Computed values

## tetragonal Mg1 Pt9 V2 (P4/mmm, no. 123)
DFT-r2SCAN results
V 3d orbital occupancy per atom: 3.7
E_F-referenced center of mass of the occupied V 3d partial DOS: -2.35 eV
Pt 5d orbital occupancy per atom: 9.0
E_F-referenced center of mass of the occupied Pt 5d partial DOS: -3.73 eV